formula	symmetry	system	theory	remark	result
unsupported 8-cation-layer ZrO2 (101) slab cleaved from the centrosymmetric orthorhombic Pbcn phase	-	orientation given for a 5.0 × 5.6 × 5.2 Å bulk cell, each surface carrying 2 adsorbed H2O per 41 Å²	one-shot HSE06 on r2SCAN+rVV10 orbitals and geometries	the same calculation in r2SCAN+rVV10 missed its lab check; the Pbcn crystal isn't quite a minimum; it may have no barrier to the lower form; only metastable	surface energy (mean of both faces, relative to the crystal and free H2O at 0 K) 0.3 J/m2
Mo(110) slab with a p(2×1) array of O adatoms in threefold-coordinated hollows (½ monolayer)	-	surface Mo atom (bonded to 2 O and 10 Mo, and to O of the adsorbate; 1.1 Å below the adsorbate-free surface's top heavy atom) beside intact adsorbed MeOH, at a coverage of 0.89/nm²	PBEsol ΔSCF on r2SCAN+rVV10 geometries	-	core-level Mo 3d5/2 binding energy (from the Fermi level, calibrated to one measured line) 228.32 eV; core-level Mo 3d5/2 binding-energy shift (relative to the substrate's own line) 0.42 eV
amorphous Si3N4 with 4.3×10¹⁴ cm⁻² NH2 and 4.3×10¹⁴ cm⁻² NH	-	reaction [C6H4N3]* + Ru(tmm)(CO)3 → [C6H4N3]Ru(tmm)(CO)2* + CO (Ru(tmm)(CO)3 = tricarbonyl(trimethylenemethane)ruthenium) at a full inhibitor layer of benzotriazole (bound by benzotriazole + NH2* → C6H4N3* + NH3; 3.4 per nm²), supercell area 1.16 nm², p_gas = 10 Pa	transition-state theory on HSE06-D3(BJ)//r2SCAN+rVV10	not checked against measurements; from a constrained structure, not a true saddle; its edge-sharing tetrahedra may be unusually reactive; one patch of a glass that a learned potential made; the final products' energy is unknown; the slab has a lower form; with estimated vibrations	log10 of the net rate per site in s⁻¹, ignoring competing reactions (150 °C) -44.8; log10 of the net rate per site in s⁻¹, ignoring competing reactions (250 °C) -36.3; log10 of the net rate per site in s⁻¹, ignoring competing reactions (350 °C) -30.5
magnesium- and zirconium-codoped wurtzite GaN, with 25% and 25% of cation sites occupied, respectively	-	0 GPa, Ga24Mg12Zr12N48 quasirandom supercell, single configuration, one polar domain	r2SCAN+rVV10	not checked against measurements	elastic constant C11 252 GPa; elastic constant C12 130 GPa; elastic constant C13 116 GPa; elastic constant C33 173 GPa; elastic constant C44 75 GPa
single Mo adatom on a single pseudomorphic layer of Pd on Cu(100)	-	-	transition-state theory on RPBE with r2SCAN+rVV10's prefactor	not checked against measurements; a lower route may have been missed; the adatom is metastable, as it's lower once it enters or rearranges the surface; the adatom is partly embedded, or the surface buckles under it; probably depends on the cell's size; functionals disagree on its spin; the added element's arrangement is assumed; the prefactor is assumed, and may be tenfold off	rate per path of exchange with a surface atom (25 °C) 5700 s⁻¹; rate per path of exchange with a surface atom (100 °C) 340000 s⁻¹; rate per path of exchange with a surface atom (250 °C) 3.6e+07 s⁻¹; rate per path of exchange with a surface atom (400 °C) 4.8e+08 s⁻¹
CuAl2	I4/mcm	Mo migration by the vacancy mechanism, on Al's site, paired with a vacancy of Al, rich limits set by the pure elements or spontaneous vacancies, ignoring other compounds	optB86b-vdW on r2SCAN geometries	the same calculation in r2SCAN missed its lab check; diffusion in real samples may be far faster	activation energy of diffusion with equilibrium vacancies (Cu-rich) 1.94 eV; activation energy of diffusion with equilibrium vacancies (Al-rich) 2.18 eV
gaseous ZrCl3(SMe)	-	name: trichloro(methanethiolato)zirconium	ωB97M-V//ωB97X-D3(BJ)	-	Zr 4d share of the extra electron's orbital in the relaxed anion 74 %; Cl 3p share of the extra electron's orbital in the relaxed anion 11 %; share of the extra electron's orbital in the relaxed anion that lies outside the free atoms' occupied shells 9 %; root-mean-square radius of the extra electron's orbital in the relaxed anion 1.7 Å
dicobalt hexacarbonyl tert-butylacetylene adsorbed on fluorinated monoclinic HfO2(-111), with 18.3 F per nm²	-	coverage 0.76 per nm², intact	rev-vdW-DF2//r2SCAN+rVV10	not checked against measurements; the surface is metastable, as it has a lower form; a bond of the surface opens	adsorption energy (negative if bound) -0.64 eV
amorphous InGaZnO4 quenched at 3 K/ps	-	O atom (neighbours Zn at 2.05 Å (which has 5 O), In at 2.10 Å (5 O), Zn at 2.14 Å (6 O), In at 2.45 Å (5 O); 2.91 Å from the defect) at an O vacancy (charge +1; the missing O was bonded to 3 In; nearest metals In at 1.8 Å, In at 2.3 Å, In at 2.4 Å, Ga at 2.9 Å and Ga at 3.5 Å)	HSE06 on r2SCAN geometries	not checked against measurements; a learned potential made the glass; it may ionize in a larger cell; this form is never the stable one in HSE06	isotropic ¹⁷O hyperfine coupling -98.0 MHz; principal ¹⁷O hyperfine value (smallest in size) -82.0 MHz; principal ¹⁷O hyperfine value (middle in size) -83.0 MHz; principal ¹⁷O hyperfine value (largest in size) -129 MHz
bixbyite In2O3	-	S substitutional on O, net magnetization 0 μB (q = +6), 1 μB (q = +5)	HISS	it has rearranged away from the named sites; the same atoms are lower as another defect; one charge is never the lowest (negative U); an unsure charge correction; one vibration describes it poorly; from an extrapolated curve; such barriers missed their lab check, and real ones can be far lower	classical capture barrier from the configuration-coordinate curves (electron capture at charge +6) 0.44 eV; Marcus capture barrier (electron capture at charge +6) 0.27 eV
the gas-phase reaction MoOF4 + SiH3NHSiH3 → MoO(N(SiH3)2)F3 + HF	-	second reactant: a molecular model of an imide bridge; surface modeled: silicon nitride	ωB97X-D3(BJ)	-	reaction entropy at 298 K and 1 bar -30.2 J/(mol K); zero-point contribution to the reaction enthalpy -6.0 kJ/mol
a-SiO2 slab with 4.1 surface OH per nm²	-	HfCl4 adsorbed on a full inhibitor layer of 1,3-dimethylimidazol-2-ylidene (bound by IMe + H* → C5H9N2*; 0.7 per nm²), supercell area 1.45 nm², p_gas = 10 Pa	transition-state theory on ωB97M-V//r2SCAN+rVV10	not checked against measurements; one patch of a glass that a learned potential made; the slab has a lower form; with estimated vibrations	log10 of the equilibrium fractional coverage by the intact molecule, ignoring reactions (250 °C) 0.0
a-Ga-Zn-O (cation ratio Ga:Zn = 2:1)	-	O atom (bonded to 1 Ga and 3 Zn; 3.85 Å from the defect) at interstitial H (charge -1; as a hydroxyl; nearest metals Zn at 2.6 Å, Zn at 2.6 Å, Zn at 2.6 Å, Zn at 2.7 Å and Zn at 2.7 Å)	DFT-r2SCAN	not checked against measurements; a learned potential made the glass; metals trap two of the electrons, and in HSE06 such forms are almost never as stable as charge +1; includes a lasting rearrangement of the glass; without the cell's charged background, about 0.2 eV higher per unit of positive charge; with the core hole its sign may differ	initial-state O 1s binding-energy shift (relative to its element's mean in the defect-free film) -0.44 eV; initial-state O 1s binding-energy shift (relative to the same atom without the defect) -0.16 eV
W grown pseudomorphically on Ag(100)	-	θ = 3 ML	r2SCAN+rVV10	-	work function 4.71 eV; shortest distance from the first layer to substrate Ag 2.89 Å; Bader charge per atom of the first layer 0.17 e; magnitude of the top layer's Hirshfeld spin moment per atom 0.00 μB; top layer's d-band centre relative to the Fermi level 0.01 eV
an O vacancy with added 2 H near the interface of monoclinic HfO2(001) on amorphous SiO2	-	1.5 Å into the monoclinic HfO2 from interface 1	DFT-HSE06	one site in one model; a metastable level; this method missed its lab check	transition level above valence band of monoclinic HfO2 (+2/+1) 4.68 eV; transition level above valence band of monoclinic HfO2 (+1/0) 2.84 eV
an adlayer of atomic H on Sc/Si-terminated ScSi(010) (axes c < a < b)	-	1.16 nm² cell	rev-vdW-DF2	-	work function (0.9 per nm²) 3.10 eV; mean Bader charge per adsorbate (0.9 per nm²) -0.63 e; work function (2.6 per nm²) 3.46 eV; mean Bader charge per adsorbate (2.6 per nm²) -0.62 e; work function (5.2 per nm²) 3.98 eV; mean Bader charge per adsorbate (5.2 per nm²) -0.60 e
LuRh3B2	P6/mmm	-	r2SCAN + Boltzmann transport	this method missed its lab check; the mean free path is too short for Boltzmann transport to be reliable	phonon-limited resistivity at 373 K (along a) 114 μΩ cm; phonon-limited resistivity at 373 K (along c) 20.6 μΩ cm; phonon-limited resistivity at 373 K (averaged over directions) 45.4 μΩ cm
zinc-blende CdS	F-43m	Cl interstitial	r2SCAN with HSE06 band edges	a lower state may be missing	transition level above valence band (+1/-1) 1.30 eV; transition level below conduction band (+1/-1) 0.81 eV
a-InGaZnO (In:Ga:Zn = 4:2:3)	-	O atom (bonded to 1 Ga and 3 Zn; 2.98 Å from the defect) at interstitial H (charge -1; as H on metal; nearest metals Zn at 1.7 Å, In at 2.0 Å, Zn at 2.4 Å, Ga at 3.2 Å and In at 3.2 Å)	DFT-r2SCAN	such values missed their lab check; a learned potential made the glass; usually not the lowest form at this charge	quadrupole coupling C_Q of ¹⁷O -1.50 MHz; field-gradient asymmetry η 0.69
amorphous-Al2O3/β-Ga2O3(-201) stack	-	O atom (bonded to 1 H at 1.07 Å and 3 Ga at 1.92 to 2.09 Å; bonded to the added H; 3.7 Å into the β-Ga2O3 from the interface) at an O vacancy with added H (charge +3; 4.6 Å into the β-Ga2O3 from the interface) in a stack	DFT-HSE06	one small model of the interface; the glass has partly ordered; includes a wider rearrangement of the stack; atoms move off their sites; the passivant doesn't stay bonded at the defect	intrinsic-atomic-orbital (IAO) charge of O (ground state) -0.68 e
Rh	Fm-3m	B step (close-packed, with a triangular microfacet) on the (111) surface, unreconstructed, one layer high, from the vicinal (331) surface with terraces 5.4 Å wide, for the Rh atom with 7 neighbours within 3.20 Å	DFT-PBEsol	-	outward displacement from the bulk site (normal to the vicinal surface) -0.13 Å; mean change in its bond lengths from the bulk -2.0 %; centre of its occupied d states (relative to the Fermi level) -2.34 eV
adsorbate-free cubic-phase TaN(100) with structural distortion	-	Mo atom (in F6Mo; bonded to 6 F, and to N and Ta of the surface) of reacted MoF6 (split into F5Mo (on N and Ta) and F (on Ta)), at a coverage of 0.65/nm²	PBEsol ΔSCF on r2SCAN+rVV10 geometries	not checked against measurements; the thin slab distorts; the surface is metastable, as it has a lower form; the slab is probably too thin, so it may be 0.4 eV off; other products may be lower; less sure for a transition metal in a compound	core-level Mo 3d5/2 binding-energy shift (relative to Mo bonded to 6 F in gaseous MoF6, after adding the adsorbate-free surface's work function) -9.76 eV
AlAs	F-43m	in tension along [110], other stresses relaxed	DFT-r2SCAN	-	true tensile stress (at 1% tensile strain) 1.18 GPa; true tensile stress (at 2.5% tensile strain) 2.79 GPa; true tensile stress (at 5% tensile strain) 5.32 GPa; true tensile stress (at 7.5% tensile strain) 7.48 GPa; true tensile stress (at 10% tensile strain) 9.42 GPa; true tensile stress (at 12.5% tensile strain) 11.0 GPa
vacant O site in amorphous In–Ga–Zn oxide (In:Ga:Zn = 2:1:3)	-	162-atom cell, configuration 3	HSE06 + transition-state theory with r2SCAN prefactors	a learned potential made the glass; not checked against measurements; a lower path may be missing	log10 of the defect's diffusivity in cm²/s (charge +2, at 100 °C) -19.8; log10 of the defect's diffusivity in cm²/s (charge +2, at 200 °C) -15.8; log10 of the defect's diffusivity in cm²/s (charge +2, at 300 °C) -13.2; log10 of the defect's diffusivity in cm²/s (charge +2, at 400 °C) -11.3